Relaxed structures from a DFT study of these cases:
- the reaction Sn* + CO(g) → Sn(CO)* at a top Sn atom (originally bonded to 6 F) on SnF4(001)
- the reaction Sn(CO)* + 4 F* → Sn vacancy + SnF4(CO)(g) at a top Sn atom (originally bonded to 6 F) on SnF4(001)
- the reaction Sn* + 4 F* → Sn vacancy + SnF4(g) at a top Sn atom (originally bonded to 6 F) on SnF4(001)
- the reaction Sn* + 4 F* + CO(g) → Sn vacancy + SnF4(CO)(g) at a top Sn atom (originally bonded to 6 F) on SnF4(001)
- the etch reaction SnF4(s) + CO(g) → SnF4(CO)(g) of bulk SnF4 (I4/mmm)
- a top Sn atom (originally bonded to 6 F) carrying 1 CO on SnF4(001)

They can include metastable forms and reference structures, such as a clean host or a free molecule. Learned potentials proposed many of the starting structures, and made any amorphous part.

A slab (1 C, 120 F, 1 O and 30 Sn atoms), relaxed in r2SCAN+rVV10 with the first 40 atoms held:
152
Lattice="12.8433 0 0 0.0001 12.8432 0 0 0 30" pbc="T T F"
F 6.421 -0.001 6
F 2.568 1.284 6
F 11.558 2.568 6
F 7.705 3.852 6
F 3.853 5.136 6
F 0 6.421 6
F 8.99 7.705 6
F 5.137 8.99 6
F 1.284 10.274 6
F 10.274 11.558 6
Sn 6.421 -0.001 7.871
F 4.495 0.642 7.851
F 10.916 0.641 7.852
Sn 2.568 1.284 7.872
F 0.641 1.926 7.852
F 7.064 1.926 7.851
Sn 11.558 2.568 7.872
F 3.21 3.21 7.852
F 9.632 3.211 7.852
Sn 7.705 3.852 7.872
F 5.779 4.495 7.852
F 12.201 4.494 7.852
Sn 3.852 5.137 7.872
F 1.926 5.779 7.852
F 8.348 5.779 7.852
Sn -0.001 6.421 7.871
F 4.495 7.063 7.851
F 10.916 7.063 7.852
Sn 8.99 7.705 7.872
F 0.642 8.347 7.852
F 7.063 8.348 7.852
Sn 5.137 8.989 7.872
F 3.21 9.632 7.852
F 9.633 9.632 7.852
Sn 1.284 10.274 7.872
F 5.779 10.916 7.852
F 12.201 10.916 7.852
Sn 10.274 11.558 7.872
F 1.927 12.2 7.852
F 8.348 12.2 7.852
F 2.562 1.282 9.761
F 9.009 1.292 9.787
F 5.131 2.596 9.786
F 11.562 2.568 9.762
F 1.279 3.845 9.828
F 7.709 3.86 9.761
F 3.85 5.145 9.761
F 10.28 5.137 9.832
F 6.419 6.43 9.833
F 12.841 6.426 9.761
F 2.566 7.718 9.83
F 8.986 7.703 9.762
F 5.133 8.984 9.76
F 11.555 8.99 9.841
F 1.281 10.273 9.761
F 7.713 10.25 9.798
F 3.831 11.541 9.791
F 10.286 11.554 9.761
F 0.004 12.838 9.831
F 6.425 12.838 9.761
F 4.477 0.654 11.614
F 7.077 1.954 11.643
F 8.392 12.188 11.644
Sn 0.003 0 11.721
F 10.918 0.647 11.713
Sn 8.993 1.283 11.677
F 0.659 1.921 11.719
Sn 5.137 2.568 11.677
F 3.215 3.213 11.723
F 9.641 3.203 11.716
Sn 1.284 3.854 11.718
F 5.762 4.495 11.715
F 12.199 4.499 11.732
Sn 10.272 5.137 11.723
F 1.914 5.777 11.692
F 8.344 5.777 11.71
Sn 6.418 6.421 11.722
F 4.501 7.087 11.731
F 10.903 7.066 11.732
Sn 2.565 7.706 11.719
F 0.644 8.372 11.741
Sn 11.555 8.99 11.73
F 3.209 9.638 11.738
F 9.62 9.623 11.72
Sn 7.705 10.275 11.688
F 5.767 10.869 11.656
F 12.226 10.91 11.742
Sn 3.855 11.56 11.68
F 1.923 12.171 11.737
F 7.035 8.361 11.754
F 6.472 12.837 13.396
F -0.001 0.011 13.606
F 8.947 1.26 13.57
F 5.171 2.489 13.567
F 1.285 3.85 13.606
F 10.229 5.122 13.61
F 6.425 6.39 13.607
F 2.545 7.617 13.597
F 11.522 9.016 13.614
F 7.68 10.362 13.579
F 3.978 11.676 13.558
F 2.61 1.239 13.693
F 11.583 2.559 13.686
F 7.673 3.81 13.664
F 3.849 5.139 13.706
F 12.782 6.468 13.717
F 8.904 7.72 13.71
F 10.298 11.564 13.689
F 4.908 9.083 13.89
F 1.555 10.202 13.898
Sn 6.506 12.753 15.272
Sn 7.677 3.831 15.549
F 4.63 0.558 15.584
F 10.982 0.638 15.596
Sn 2.595 1.236 15.579
F 7.057 1.815 15.578
Sn 11.584 2.591 15.574
F 3.226 3.175 15.556
F 9.611 3.181 15.558
F 5.725 4.356 15.618
F 12.16 4.531 15.584
Sn 3.807 5.15 15.596
F 1.871 5.808 15.601
Sn 12.76 6.503 15.608
F 10.773 7.036 15.632
Sn 8.832 7.751 15.599
F 6.924 8.412 15.608
F 9.6 9.655 15.601
Sn 10.444 11.511 15.571
F 8.417 12.285 15.607
F 0.703 2.012 15.678
F 8.245 5.768 15.655
F 4.765 6.926 15.713
F 0.351 8.461 15.695
F 6.09 10.899 15.724
F 12.331 10.895 15.656
F 1.694 12.299 15.688
Sn 4.852 9.016 15.779
Sn 1.573 10.175 15.791
F 3.612 10.703 15.917
F 2.843 8.501 15.996
F 2.845 1.242 17.44
F 11.512 2.586 17.446
F 7.671 3.656 17.419
F 10.241 11.585 17.437
F 3.759 5.054 17.467
F 12.776 6.395 17.479
F 8.855 7.757 17.473
F 5.186 9.081 17.624
F 1.33 10.304 17.643
C 6.486 0.026 17.66
O 6.467 0.057 18.774

A molecule (1 C, 4 F, 1 O and 1 Sn atoms), relaxed in r2SCAN+rVV10:
7
pbc="F F F"
Sn -0.086 0.56 -0.569
F 0.714 -0.875 -1.512
F -1.87 0.262 -0.004
F 1.03 1.417 0.7
F -0.286 1.879 -1.907
C 0.188 -1.232 1.25
O 0.309 -2.012 2.043
